Bi_Cd in wurtzite CdSe (μi = μi(pure element) for every species) was studied in r2SCAN+rVV10 with HSE06 band edges (remark: not checked against measurements), where its formation energy with Fermi level in mid gap equals 1.17 eV and its most stable charge with Fermi level in mid gap equals 1 e.

Within PBEsol on r2SCAN geometries, the Ga recoil in GaN (P63mc, hexagonal) (hexagonal wurtzite lattice, struck atom bound to 4 nitrogen atoms, cell of 192 atoms at 0 K, knocked towards one of them at roughly 3° to the bond line, 3° from heading straight for a bonded atom and 108° from the hexagonal axis, initial line of flight missing the nitrogen atom 1.9 Å ahead by 0.1 Å, a single recoil of 27.1 eV) (remark: not checked against measurements) is found to have an energy stored in the relaxed damage of 13.06 eV.

an NbOI2-type monolayer of TaOF2 (relaxed from a polar start) was studied in DFT-PBEsol (remark: the same calculation in r2SCAN+rVV10 missed its lab check; it has no polar well), where its polar displacement of the metals along the metal-oxygen chain axis equals 0.000 Å.

Within DFT-PBEsol, BAs (F-43m, cubic) (relaxed shear on the (111) plane in the [11-2] direction at a fixed hydrostatic pressure of −2 GPa, stress and strain measured from equilibrium at that pressure) is found to have a true shear stress (at 1.4% shear strain) of 1.56 GPa, a true shear stress (at 3.5% shear strain) of 3.80 GPa, a true shear stress (at 7% shear strain) of 7.22 GPa, a true shear stress (at 10.5% shear strain) of 10.1 GPa, a true shear stress (at 14% shear strain) of 12.4 GPa and a true shear stress (at 17.5% shear strain) of 14.1 GPa.

oxygen vacancy near the HfO2/GaAs(110) interface (0.8 Å into the amorphous HfO2 from interface 1, the upper (110) face of GaAs against HfO2, at a site bonded to 1 Ga + 2 Hf) was studied in DFT-HSE06 (remark: one site in one model; shallow levels aren't counted), where its stable charge with the Fermi level at the VBM of GaAs equals 0.00 e and its stable charge with the Fermi level at the CBM of GaAs equals -2 e.

An In atom (neighbours O at 2.04, 2.07 and 2.20 Å; nearest metal Ga at 3.03 Å; 1.58 Å from the defect) with the most spin in its sphere at an O vacancy with one H 3.2 Å away (charge 0; as H on metal; the missing O was bonded to 1 In and 2 Ga; the metals nearest to the vacant site are In at 1.6 Å, Ga at 2.0 Å, Ga at 2.7 Å, Ga at 3.5 Å and In at 3.7 Å) in amorphous oxide of In and Ga in the atomic ratio 1:1 was studied in DFT-r2SCAN (remark: not checked against measurements; a learned potential made the glass; this method's Ga and In couplings were 30 to 70% too small in two measured radicals; the isotropic part lacks core polarization; this form is never the stable one in HSE06), where its isotropic ¹¹⁵In hyperfine coupling equals 4876 MHz, its principal ¹¹⁵In hyperfine value (smallest in size) equals 4763 MHz, its principal ¹¹⁵In hyperfine value (middle in size) equals 4766 MHz and its principal ¹¹⁵In hyperfine value (largest in size) equals 5099 MHz.

Within r2SCAN on HSE06 geometries, Al on Si's site next to Au on Si's site in diamond cubic Si (Fd-3m) (charge 0, spin 1, about C3v symmetry) (remark: the ground state is unsure) is found to have a net spin on all the Al atoms of 0.03 electrons, a net spin on all the Au atoms of 0.29 electrons and a net spin on all the Si atoms of 1.69 electrons.

The band of the symmetric C-H stretch of CH3 bonded to C (2 modes per cell) at the reacting site after the step ZnEt* → Zn* + Et* (earlier: ZnEt2 dissociates at its bond to Et) on clean Ru(0001) surface (slab model with a cell area of 1.0 nm²) was studied in rev-vdW-DF2 (remark: such values missed their lab check in r2SCAN+rVV10; the product may have lower forms), where its harmonic wavenumber (intensity-weighted mean) equals 2900 cm-1.